Computed values

We ran PBEsol + non-self-consistent spin-orbit coupling on rescaled r2SCAN geometries on a freestanding 0.67 nm thick membrane with (111) surface orientation, made of iridium (Fm3̄m, no. 225) (3 atomic planes, ordered array of 7.8 N adatoms per nm² on the upper surface, at 300 K, current flow in the [12̄1] direction) (remark: not checked against measurements) and found that its ballistic Landauer conductance per width is 10.9 G₀/nm, its ballistic conductance per unit cross-sectional area is 1.27 ×10¹⁵ S/m², its specific ballistic conductance (G/A) divided by its bulk value is 0.662, its electrical conductivity normalized to the bulk value for the same constant relaxation time is 0.397 and its ballistic conductance ratio G/G_clean (same crystallographic direction) is 0.643.
When a free-standing 0.38 nm thick (110) film of CoSi2 (Fm-3m) (2 atomic layers, 300 K, current along [1-10]) is calculated with RPBE on rescaled r2SCAN geometries (remark: not checked against measurements), the ballistic Landauer conductance per width is 3.98 G₀/nm, the ballistic conductance per unit cross-sectional area is 0.810 ×10¹⁵ S/m², the specific ballistic conductance (G/A) divided by its bulk value is 1.03 and the electrical conductivity normalized to the bulk value for the same constant relaxation time is 0.669.
When a freestanding 0.72 nm thick membrane with (100) surface orientation, made of copper (Fm3̄m, no. 225) (4 atomic layers thick, [011] transport direction, T = 300 K) is calculated with PBEsol on rescaled r2SCAN geometries (remark: not checked against measurements), the ballistic Landauer conductance per width is 11.4 G₀/nm, the ballistic conductance per unit cross-sectional area is 1.23 ×10¹⁵ S/m², the specific ballistic conductance (G/A) divided by its bulk value is 1.04 and the electrical conductivity normalized to the bulk value for the same constant relaxation time is 0.932.
We ran r2SCAN on a free-standing 0.68 nm thick (110) film of WSi2 (I4/mmm) (3 atomic layers, with 5.6 Cl atoms/nm² adsorbed in an ordered layer on the top face, 300 K, current along [1-1-1]) (remark: not checked against measurements; magnetic here, unlike the bulk, perhaps spuriously) and found that its ballistic Landauer conductance per width is 4.18 G₀/nm, its ballistic conductance per unit cross-sectional area is 0.475 ×10¹⁵ S/m², its specific ballistic conductance (G/A) divided by its bulk value is 3.12, its electrical conductivity normalized to the bulk value for the same constant relaxation time is 1.52, its relative contribution of the majority spin channel to the total ballistic conductance is 50 % and its ballistic conductance ratio G/G_clean (same crystallographic direction) is 0.589.
We ran PBEsol + non-self-consistent spin-orbit coupling on rescaled r2SCAN geometries on a freestanding 0.54 nm thick membrane with (010) surface orientation, made of platinum monosilicide (Pnma, no. 62) (3 atomic layers thick, [001] transport direction, T = 300 K) (remark: not checked against measurements) and found that its ballistic conductance per unit width for a Fermi level shift of -0.2 eV is 2.70 G₀/nm, its ballistic conductance per unit width for a Fermi level shift of -0.1 eV is 3.08 G₀/nm, its ballistic conductance per unit width for a Fermi level shift of +0.1 eV is 2.88 G₀/nm and its ballistic conductance per unit width for a Fermi level shift of +0.2 eV is 3.09 G₀/nm.
We ran PBEsol on rescaled r2SCAN geometries on a freestanding 0.47 nm thick membrane with (110) surface orientation, made of elemental tantalum (Im3̄m, no. 229) (2 atomic layers thick, [11̄1̄] transport direction, T = 300 K) (remark: not checked against measurements) and found that its ballistic conductance per unit width for a Fermi level shift of -0.2 eV is 10.2 G₀/nm, its ballistic conductance per unit width for a Fermi level shift of -0.1 eV is 10.5 G₀/nm, its ballistic conductance per unit width for a Fermi level shift of +0.1 eV is 10.3 G₀/nm and its ballistic conductance per unit width for a Fermi level shift of +0.2 eV is 9.78 G₀/nm.
We ran PBEsol on rescaled r2SCAN geometries on a freestanding 0.47 nm thick membrane with (111) surface orientation, made of metallic silver (Fm3̄m, no. 225) (2 atomic layers thick, [101̄] transport direction, T = 300 K) (remark: not checked against measurements) and found that its ballistic conductance per unit width for a Fermi level shift of -0.2 eV is 5.73 G₀/nm, its ballistic conductance per unit width for a Fermi level shift of -0.1 eV is 5.94 G₀/nm, its ballistic conductance per unit width for a Fermi level shift of +0.1 eV is 6.12 G₀/nm and its ballistic conductance per unit width for a Fermi level shift of +0.2 eV is 6.01 G₀/nm.
When a freestanding 1.8 nm thick membrane with (112) surface orientation, made of tantalum monoarsenide (I4₁md, no. 109) (16 atomic layers thick, inequivalent surfaces, Ta termination on top, current in the [111̄] direction at 300 K) is calculated with PBEsol on rescaled r2SCAN geometries (remark: not checked against measurements; functionals differ widely on its moments), the ballistic Landauer conductance per width is 4.11 G₀/nm, the ballistic conductance per unit cross-sectional area is 0.178 ×10¹⁵ S/m², the specific ballistic conductance (G/A) divided by its bulk value is 7.14 and the electrical conductivity normalized to the bulk value for the same constant relaxation time is 3.58.